compound & space group & theory & CBM effective mass [m_0] \\
\hline
lithium cyanide (LiCN) & No. 62 & TM & 1.41 \\